Computed values

| Crystal | Symmetry | System | Functional | Distance from Cr to its farthest first-shell neighbor [Å] | ΔV/V0 [%] |
|---|---|---|---|---|---|
| orthorhombic CrTa₁₁ | #65 | at 12 GPa | r2SCAN meta-GGA | 2.748 | -5.150 |